Calculated properties

formula, space group, theory, volume [Å³ per atom]
Ir3Nb3Ge2Si, "P-62m, hexagonal", r2SCAN, 15.3